Simulation summary

According to rev-vdW-DF2, a 2-atom Ti cluster adsorbed on H-passivated Si(100)-2×1, one H bonded to every dimer atom (lowest-energy configuration found, surface reaction allowed) (remark: the same calculation in r2SCAN+rVV10 missed its lab check; an atom lies within the surface; it reacts with the surface, and a lower structure may well be missing) has a binding energy per atom against isolated adatoms (positive if bound) of 0.41 eV.
At the r²SCAN+rVV10 level, a cluster of 2 nickel atoms on a silanized, (101)-oriented α-cristobalite SiO₂ substrate with 2.4 trimethylsilyloxy and 2.4 OH groups per square nanometre (lowest-energy structure found, unreacted with the surface) (remark: this method missed its lab check; may include a change of the surface itself; an atom lies within the surface; rests on an intact structure that is metastable against reacting with the surface) shows a binding energy per atom against isolated adatoms (positive if bound) of 0.34 eV and an energy to detach one atom as an isolated adatom of 0.68 eV.
At the PBEsol level, the Pd cluster of 5 atoms on β-Si₃N₄(101̄0) carrying 4.5 NH₂/nm² and 4.5 NH/nm² (lowest-energy structure found, unreacted with the surface) (remark: the same calculation in r2SCAN+rVV10 missed its lab check; may include a change of the surface itself) shows a binding energy per atom against isolated adatoms (positive if bound) of 0.74 eV and an energy to detach one atom as an isolated adatom of 1.33 eV.
At the rev-vdW-DF2 level, Mg_6 on hydroxylated monoclinic HfO₂(1̄11), terminal OH density 2.3 nm⁻², bridging OH density 2.3 nm⁻² (lowest-energy structure found, unreacted with the surface) (remark: the same calculation in r2SCAN+rVV10 missed its lab check) shows a binding energy per atom against isolated adatoms (positive if bound) of 0.27 eV, an energy to detach one atom as an isolated adatom of 0.30 eV, an energy per atom relative to the bulk metal of 0.53 eV, a binding energy per atom against free atoms (positive if bound) of 0.84 eV, an energy to split into adsorbed clusters of 4 and 2 atoms of 0.08 eV and an energy to split into adsorbed clusters of 3 and 3 atoms of 0.35 eV.